First-principles data

formula & system & functional & remark & result \\
\hline
Co(CH3NC(CH3)NCH2)(Me-amd) adsorbed on Al/Co-terminated CoAl(110) & Me-amd: N,N'-dimethylacetamidinate & rev-vdW-DF2 & this method missed its lab check & formation energy referenced to solid Co and gas-phase CH4, NH3 and H2 7.39 eV \\
disordered RuO2 layer on Ru(0001), with 3.8 OH per nm² (a model of ruthenium's native oxide) & full inhibitor layer of butanethiol (bound by BuSH + OH* → C4H9S* + H2O), A = 1.57 nm², θ = 3.8 molecules nm⁻² & rev-vdW-DF2//r²SCAN+rVV10 & r2SCAN+rVV10 missed its lab check on layers' densities and losses; its electronic state is in doubt; one patch of a glass that a learned potential made; sensitive to the site & total reaction energy of the layer divided by its number of molecules -1.22 eV; reaction energy for reinstating the most weakly bound molecule in the layer -0.89 eV \\
gaseous AlMe2(PH3) & name: dimethyl(phosphine)aluminium & binary-encounter-Bethe (BEB) theory on Hartree-Fock orbitals with an ωB97M-V threshold & not checked against measurements & 8 eV total electron ionisation (EI) cross-section 0.886 Å²; 10 eV total electron ionisation (EI) cross-section 1.55 Å²; 12 eV total electron ionisation (EI) cross-section 2.39 Å²; 15 eV total electron ionisation (EI) cross-section 3.94 Å²; 20 eV total electron ionisation (EI) cross-section 7.46 Å²; 30 eV total electron ionisation (EI) cross-section 11.8 Å² \\
NH2/NH-bearing a-Si3N4 in a rearranged geometry after 2.6 NH2 → Br substitutions per nm² & 1.16 nm^2 surface supercell & rev-vdW-DF2//r²SCAN+rVV10 & one patch of a glass that a learned potential made & surface-modification-induced change in vacuum level relative to the electrostatic potential at the slab center 0.89 eV \\
amorphous InGaZnO4 (cooled at 3 K/ps) & O atom (neighbours Ga at 1.78 Å (which has 4 O), Zn at 2.02 Å (4 O), In at 2.18 Å (5 O); 2.22 Å from the defect) at an O vacancy (charge +2; the missing O was bonded to 2 In and 1 Ga; nearest metals In at 2.5 Å, In at 2.6 Å, Ga at 2.6 Å, Ga at 3.2 Å and Zn at 3.2 Å) & r²SCAN with half a core hole & such values missed their lab check; a learned potential made the glass & change in oxygen K-edge X-ray absorption onset energy from that of the same atom without the defect -1.15 eV; O K-edge XANES centroid shift (same atom, with defect minus without) -0.01 eV \\
H-decorated O vacancy near the interface of amorphous Al2O3 on amorphous InGa3Zn2O8 & d_int = 0.8 Å (in a-InGa3Zn2O8, from interface #2) & r2SCAN meta-GGA & one site in one model; a lower structure may be missing; the passivant doesn't stay bonded at the defect; includes a wider rearrangement of the stack; not checked against measurements & binding energy of H relative to a free H atom (positive if bound), Fermi level at the VBM of amorphous InGa3Zn2O8 4.70 eV; energy required to remove the H atom to a free atom, with the Fermi level at midgap of amorphous InGa3Zn2O8 3.85 eV; binding energy with respect to atomic H (positive = exothermic binding) at E_F = E_C of amorphous InGa3Zn2O8 2.99 eV \\
diamond cubic Si & As at a substitutional site, chemical potentials referenced to the elemental phases & HSE06 hybrid DFT & not checked against measurements & midgap formation energy 0.10 eV; lowest-formation-energy charge state at midgap 1 e; defect formation energy ΔH_D,q (q = +1, E_F = E_V) -0.48 eV \\
the reaction SiI2CH3* → SiICH3* + I* on Si-terminated PtSi(011) (axes b < a < c) & - & r²SCAN+rVV10//rev-vdW-DF2 & not checked against measurements & reaction energy E_rxn, non-interacting separate adsorbates -0.50 eV \\